Simulation summary

Within r2SCAN, Am2SiO4(CO3) (P-1, triclinic) is found to have a distance between the nearest carbon and oxygen atoms of 1.27 Å, a distance between the nearest silicon and oxygen atoms of 1.62 Å and a distance between the nearest americium and oxygen atoms of 2.36 Å.
Within r2SCAN, TaNb3N (P2/m, monoclinic) is found to have a distance between the nearest niobium and nitrogen atoms of 2.08 Å and a distance between the nearest tantalum and niobium atoms of 2.80 Å.
Within r2SCAN, Na4Y3ScO8 (R-3m, rhombohedral) is found to have a distance between the nearest scandium and oxygen atoms of 2.18 Å, a distance between the nearest yttrium and oxygen atoms of 2.26 Å and a distance between the nearest sodium and oxygen atoms of 2.47 Å.
KBaInF6 (P-31c, trigonal) was studied in r2SCAN, where its distance between the nearest indium and fluorine atoms equals 2.08 Å, its distance between the nearest barium and fluorine atoms equals 2.64 Å and its distance between the nearest potassium and fluorine atoms equals 2.64 Å.